Calculated properties

| Crystal | Symmetry | Case | Theory | Remark | Result |
|---|---|---|---|---|---|
| gallium sesquioxide | C2/m | prototype: β-Ga2O3, cell: b < c < a, beta = 104°, compression ∥ [001], other σij = 0 | DFT-r2SCAN | past the first instability in r2SCAN | transverse strain perpendicular to the loading direction and to [010] at 12% compressive strain 7.4 %; transverse strain perpendicular to the loading direction and to [010] at 14% compressive strain 8.5 %; transverse strain perpendicular to the loading direction and to [010] at 16% compressive strain 9.6 %; transverse strain perpendicular to the loading direction and to [010] at 18% compressive strain 10.7 %; transverse strain perpendicular to the loading direction and to [010] at 20% compressive strain 11.9 %; transverse strain perpendicular to the loading direction and to [010] at 22% compressive strain 13.1 % |
| AuSn | P63/mmc | NiAs-type structure, in tension along [0001], other stresses relaxed | DFT-r2SCAN | - | transverse strain ε_[2-1-10] under an applied tensile strain of 10% -3.7 % |
| Ge | Fd-3m | ordered alloy with S on 1 of 16 Ge sites, neutral Ge15S cell of symmetry R3m, in tension along [111], other stresses relaxed | DFT-r2SCAN | - | ε_trans (⊥ load, ⊥ [1-10]) at ε_axial = +1% -0.2 %; ε_trans (⊥ load, ⊥ [1-10]) at ε_axial = +2.5% -0.7 %; ε_trans (⊥ load, ⊥ [1-10]) at ε_axial = +5% -1.2 %; ε_trans (⊥ load, ⊥ [1-10]) at ε_axial = +7.5% -1.5 %; ε_trans (⊥ load, ⊥ [1-10]) at ε_axial = +10% -1.8 %; ε_trans (⊥ load, ⊥ [1-10]) at ε_axial = +12.5% -2.1 % |
| elemental ruthenium | P63/mmc | ordered alloy formed by replacing 1 out of every 16 Ru atoms with Ca, Ru15Ca (P-6m2), uncharged cell, stretched in the [0001] direction with all other strains free to relax | DFT-r2SCAN | run without spin, though a magnetic state lies lower at the highest stress | transverse strain ε_[2-1-10] under an applied tensile strain of 15% -2.8 %; transverse strain ε_[2-1-10] under an applied tensile strain of 17.5% -3.2 %; transverse strain ε_[2-1-10] under an applied tensile strain of 20% -3.6 % |
| zirconium(IV) carbide | Fm-3m | [111] tensile deformation with full transverse and shear relaxation | DFT-r2SCAN | - | ε_trans (⊥ load, ⊥ [1-10]) at ε_axial = +1% -0.2 %; ε_trans (⊥ load, ⊥ [1-10]) at ε_axial = +2.5% -0.5 %; ε_trans (⊥ load, ⊥ [1-10]) at ε_axial = +5% -0.9 %; ε_trans (⊥ load, ⊥ [1-10]) at ε_axial = +7.5% -1.3 %; ε_trans (⊥ load, ⊥ [1-10]) at ε_axial = +10% -1.6 %; ε_trans (⊥ load, ⊥ [1-10]) at ε_axial = +12.5% -1.9 % |
| NbC | Fm-3m | in tension along [110], other stresses relaxed | DFT-r2SCAN | past the first instability in r2SCAN | transverse strain ε_[001] under an applied tensile strain of 25% -4.0 %; transverse strain ε_[001] under an applied tensile strain of 27.5% -4.3 %; transverse strain ε_[001] under an applied tensile strain of 30% -4.6 %; transverse strain ε_[001] under an applied tensile strain of 32.5% -4.9 %; transverse strain ε_[001] under an applied tensile strain of 35% -5.2 %; transverse strain ε_[001] under an applied tensile strain of 37.5% -5.5 % |
| niobium(III) nitride | Fm-3m | under [111] uniaxial compressive stress | DFT-r2SCAN | in r2SCAN the structure is unstable, or nearly so, even before it's strained | transverse strain perpendicular to the loading direction and to [1-10] at 0.8% compressive strain 0.3 %; transverse strain perpendicular to the loading direction and to [1-10] at 2% compressive strain 0.8 %; transverse strain perpendicular to the loading direction and to [1-10] at 4% compressive strain 1.6 %; transverse strain perpendicular to the loading direction and to [1-10] at 6% compressive strain 2.3 %; transverse strain perpendicular to the loading direction and to [1-10] at 8% compressive strain 3.1 %; transverse strain perpendicular to the loading direction and to [1-10] at 10% compressive strain 4.0 % |
| tantalum disilicide | P6222 | C40-type structure, tensile axis [2-1-10], uniaxial stress state | DFT-r2SCAN | - | ε_trans (⊥ load, ⊥ [0001]) at ε_axial = +1% -0.1 %; ε_trans (⊥ load, ⊥ [0001]) at ε_axial = +2.5% -0.3 %; ε_trans (⊥ load, ⊥ [0001]) at ε_axial = +5% -0.6 %; ε_trans (⊥ load, ⊥ [0001]) at ε_axial = +7.5% -0.9 %; ε_trans (⊥ load, ⊥ [0001]) at ε_axial = +10% -1.2 %; ε_trans (⊥ load, ⊥ [0001]) at ε_axial = +12.5% -1.3 % |